Q: What does r²SCAN give for CoSbP in #14?
A: The bulk-to-shear modulus ratio is 1.32, the v$_{l}$ is 6.17 km s⁻¹, the sound velocity v$_{T}$ (shear mode) is 3.79 km s⁻¹, the Debye velocity is 4.18 km s⁻¹, the T$_{Debye}$ is 491 K and the κ$_{min}$ is 1.2 W/(m·K).